Compound	Symmetry	Case	Method	Electronic density of states near the Fermi level (within about 0.4 eV) [states/eV per atom]
Ge$_{2}$SbGaTe$_{5}$	P3m1	neutral Ge$_{Ga}$ center, supercell of 36 atoms	vdW-DF-cx	0.334
ordered W$_{0.5}$Mo$_{0.5}$N	P$\bar{6}$m2	-	r2SCAN meta-GGA	0.542